DFT results

Compound & Space group & Functional & Remark & Result \\
\hline
BrCl₅CsSnTl & Imm2, no. 44 & GGA-PBEsol & - & average high-frequency dielectric constant 3.487; directionally averaged long-wavelength refractive index 1.867 \\
BrCl₂Li₃ & Imm2, no. 44 & GGA-PBEsol & - & average high-frequency dielectric constant 2.650; directionally averaged long-wavelength refractive index 1.628 \\
LuNbS₄ (lutetium niobium sulfide) & I4₁/a, no. 88 & r²SCAN & doubtful & average high-frequency dielectric constant 9.075; directionally averaged long-wavelength refractive index 3.013 \\
K₂SbScTe₄ & P2/m, no. 10 & r²SCAN & - & average high-frequency dielectric constant 9.264; directionally averaged long-wavelength refractive index 3.044 \\
Li2MgCdSb2 & P-4m2 & GGA-PBEsol & doubtful & average high-frequency dielectric constant 12.19; directionally averaged long-wavelength refractive index 3.492 \\
Al₄As₂InP₃ & R3m, no. 160 & r²SCAN+D3(BJ) & - & average high-frequency dielectric constant 8.086; directionally averaged long-wavelength refractive index 2.844; birefringence n∥ − n⊥ relative to the optic axis 0.021 \\
SnHfO₃ (tin hafnium oxide) & Pm-3m, no. 221 & GGA-PBEsol & - & average high-frequency dielectric constant 7.663; directionally averaged long-wavelength refractive index 2.768; birefringence n∥ − n⊥ relative to the optic axis 0.000 \\
AtBr₃Cl₃Fr₃I₂ & Cm, no. 8 & r²SCAN & - & average high-frequency dielectric constant 3.406; directionally averaged long-wavelength refractive index 1.845 \\
bismuth niobate & C2/c, no. 15 & SG4 & - & average high-frequency dielectric constant 6.759; directionally averaged long-wavelength refractive index 2.600 \\
LaYCu₂Se₄ (lanthanum yttrium copper selenide) & P-3m1, no. 164 & r²SCAN+D3(BJ) & - & average high-frequency dielectric constant 5.513; directionally averaged long-wavelength refractive index 2.348; birefringence n∥ − n⊥ relative to the optic axis 0.181 \\
Be2Zn2Se3S & Cm & GGA-PBEsol & - & average high-frequency dielectric constant 6.487; directionally averaged long-wavelength refractive index 2.547 \\
BaCaO₉Sr₂Ta₂ & P-3m1, no. 164 & r²SCAN & - & average high-frequency dielectric constant 4.075; directionally averaged long-wavelength refractive index 2.019; birefringence n∥ − n⊥ relative to the optic axis -0.035 \\